{"compound": "Au7Al3", "space_group": "P63mc", "method": "HSEsol", "near-Fermi-level density of states (DOS, window half-width ≈ 0.4 eV) [states/eV per atom]": 0.231}
{"compound": "Ba4SnP", "space_group": "P4/mmm", "system": "neutral P vacancy, 24-atom cell", "method": "r2SCAN meta-GGA", "near-Fermi-level density of states (DOS, window half-width ≈ 0.4 eV) [states/eV per atom]": 0.605}
{"compound": "YNbAsO", "space_group": "P4/nmm", "system": "neutral Y-on-Nb antisite, 32-atom cell", "method": "r2SCAN+rVV10", "near-Fermi-level density of states (DOS, window half-width ≈ 0.4 eV) [states/eV per atom]": 0.393}
{"compound": "Co2Ni2PdSi10", "space_group": "Imm2, #44", "method": "r2SCAN meta-GGA", "near-Fermi-level density of states (DOS, window half-width ≈ 0.4 eV) [states/eV per atom]": 0.169, "mixing energy relative to Co2Ni3Si10 and Co2Pd3Si10 in the Immm structure [meV per atom]": 9.741}
{"compound": "LaIr3Rh2", "space_group": "Cmmm, #65", "method": "optPBE-vdW", "near-Fermi-level density of states (DOS, window half-width ≈ 0.4 eV) [states/eV per atom]": 1.205}
{"compound": "AgAl4", "space_group": "I4/mmm, #139", "system": "lithium-for-silver substitution, 1 out of 5", "method": "vdW-DF2", "remark": "doubtful", "near-Fermi-level density of states (DOS, window half-width ≈ 0.4 eV) [states/eV per atom]": 0.362}
{"compound": "Mg2Zn3Al", "space_group": "R-3m, #166", "system": "mercury-for-zinc substitution, 1 out of 12", "method": "r2SCAN meta-GGA", "near-Fermi-level density of states (DOS, window half-width ≈ 0.4 eV) [states/eV per atom]": 0.307}
{"compound": "ZrTa3Nb4", "space_group": "P4/mmm, #123", "system": "sodium-for-zirconium substitution, 1 out of 4", "method": "HISS", "near-Fermi-level density of states (DOS, window half-width ≈ 0.4 eV) [states/eV per atom]": 1.073}
{"compound": "Ta7W5", "space_group": "Cmmm, #65", "system": "neutral vacant tantalum site (next to 7 Ta and 7 W), calculated in a cell of 24 atoms", "method": "r2SCAN+SOC", "near-Fermi-level density of states (DOS, window half-width ≈ 0.4 eV) [states/eV per atom]": 0.859}
{"compound": "La2Zn4SnGe3", "space_group": "P-4m2, #115", "system": "neutral tin on the germanium site (4-fold site), calculated in a cell of 30 atoms", "method": "rev-vdW-DF2", "near-Fermi-level density of states (DOS, window half-width ≈ 0.4 eV) [states/eV per atom]": 0.431}
{"compound": "IrCo4Cu3Al8", "space_group": "Pmm2, #25", "method": "GGA-PBEsol", "near-Fermi-level density of states (DOS, window half-width ≈ 0.4 eV) [states/eV per atom]": 0.397, "spin polarization around the Fermi energy [%]": 4.18, "largest local magnetic moment (spin contribution) [μB]": 0.280}
{"compound": "NbVAl2", "space_group": "P4/mmm", "method": "r2SCAN meta-GGA", "near-Fermi-level density of states (DOS, window half-width ≈ 0.4 eV) [states/eV per atom]": 0.606}
{"compound": "Al4N2PAs", "space_group": "P3m1, #156", "system": "silicon-for-arsenic substitution, 1 out of 4", "method": "r2SCAN+SOC", "near-Fermi-level density of states (DOS, window half-width ≈ 0.4 eV) [states/eV per atom]": 0.069}
{"compound": "Ba2Pt3Zn6", "space_group": "P31m", "method": "HSE06 hybrid DFT", "near-Fermi-level density of states (DOS, window half-width ≈ 0.4 eV) [states/eV per atom]": 0.321}
{"compound": "SrCu2O3", "space_group": "Cmmm, #65", "system": "cadmium-for-strontium substitution, 1 out of 6", "method": "BLYP", "near-Fermi-level density of states (DOS, window half-width ≈ 0.4 eV) [states/eV per atom]": 0.337}
{"compound": "Ag11AuSn4", "space_group": "Pm, #6", "system": "pair in the far arrangement", "method": "r2SCAN meta-GGA", "remark": "doubtful", "near-Fermi-level density of states (DOS, window half-width ≈ 0.4 eV) [states/eV per atom]": 0.276}